Simulation summary

r2SCAN+rVV10 predicts that the reaction Co(CO)3(NO) → Co(CO)3* + NO* on bare TiN(100) (1.16 nm² cell) (remark: this method missed its lab check on barriers; its electronic state is in doubt; the adsorbed molecule has a nearly broken bond; the saddle may be that of another motion) has an energy barrier with respect to the adsorbed state of 1.34 eV. HSE06-D3(BJ)//r2SCAN+rVV10 gives a full inhibitor layer of aniline (bound by aniline + OH* → C6H6N* + H2O) on hydroxylated monoclinic HfO2(-111) surface with 2.3 terminal and 2.3 bridging OH groups per nm² (1.31 nm² supercell, coverage of 4.6 molecules/nm²) (remark: r2SCAN+rVV10 missed its lab check on layers' densities and losses; the full layer is unfavourable at 200 °C and 100 Pa) a mean energy of reaction per molecule of 0.06 eV. transition-state theory on r2SCAN+rVV10 gives the reaction Ru(EtCp)2 → RuC14H17* + H* (Ru(EtCp)2 = bis(ethylcyclopentadienyl)ruthenium) at a full inhibitor layer of (dimethylamino)trimethylsilane (bound by SiMe3(NMe2) → SiC3H9* + C2H6N*; 0.7 per nm²) on dried a-SiO2 with strained, exposed Si sites and 1.4 free OH/nm² (1.45 nm² supercell, gas pressure 10 Pa) (remark: not checked against measurements; an unconfirmed saddle; one patch of a glass that a learned potential made; the slab has a lower form; with estimated vibrations) an activation energy for reaction out of the adsorbed state from the Arrhenius equation at 250 °C of 1.96 eV, a log10(ν / s⁻¹) of the reaction out of the adsorbed state at 250 °C of 11.1, a log10 of the surface reaction rate constant relative to the adsorbed state, k in s⁻¹, T = 250 °C of -7.8, a log10 of the rate constant of the reverse reaction in s⁻¹ at 250 °C of 2.1 and a log10 of the one-way (forward) rate per site in s⁻¹ at 250 °C, with no reverse reaction of -12.9.